Calculated properties

compound & space group & system & functional & result & experiment \\
\hline
InAl7P4As4 & Pm & neutral native Al interstitial, 32-atom simulation cell & GGA-PBEsol & computed widest gap near the Fermi level 0.248 eV; computed gap between filled and empty levels 0.000 eV & - \\
Ba2SrO3 & Immm & Br substituting for O (site 2 of 2), 6.67% Br & TASK & computed widest gap near the Fermi level 3.566 eV; computed gap between filled and empty levels 0.000 eV & - \\
Sn4GeSSe9 & P1 & - & mBEEF & computed widest gap near the Fermi level 0.360 eV; computed gap between filled and empty levels 0.360 eV & - \\
Zn8SeTe7 & Pmm2 & - & HSE & computed widest gap near the Fermi level 1.999 eV; computed gap between filled and empty levels 1.999 eV & - \\
NaAlSe2 & C2/m & neutral Se-on-Na antisite, 48-atom cell & HSE & computed widest gap near the Fermi level 1.698 eV; computed gap between filled and empty levels 1.250 eV; net spin moment of the cell 1 μB; largest spin moment on one atom 0.413 μB & - \\
RbKAgP & Amm2 & - & GGA-PBEsol & computed widest gap near the Fermi level 1.090 eV; computed gap between filled and empty levels 1.090 eV & - \\
LaAuS2 & Pnnm & Cl substituting for S, 1 in 16 & HSE & computed widest gap near the Fermi level 2.286 eV; computed gap between filled and empty levels 0.000 eV & - \\
Cd5HgTe6 & P1 & Mn substitutional on Cd (site 4 of 5), site fraction 1/10 & r²SCAN & computed widest gap near the Fermi level 0.743 eV; computed gap between filled and empty levels 0.743 eV & - \\
Cs2SbOF5 & I4mm & - & r2SCAN+D4 & computed widest gap near the Fermi level 3.967 eV; computed gap between filled and empty levels 3.967 eV & - \\
TiCl2 & Fmm2 & Nb substitutional on Ti, site fraction 1/12 & rev-vdW-DF2 & computed widest gap near the Fermi level 0.706 eV; computed gap between filled and empty levels 0.000 eV & - \\
rhombohedral KNbO3 & - & Zn substitutional on Nb, site fraction 1/7 & HSE & computed widest gap near the Fermi level 3.096 eV; computed gap between filled and empty levels 0.393 eV; net spin moment of the cell 3 μB; largest spin moment on one atom 0.430 μB & - \\
w-AlN & - & Cr substitutional on Al, site fraction 1/36 & HSE12s & computed widest gap near the Fermi level 2.082 eV; computed gap between filled and empty levels 1.136 eV; net spin moment of the cell 3 μB; largest spin moment on one atom 2.870 μB & undoped AlN (P63mc): band gap = 6.0 eV (direct) \\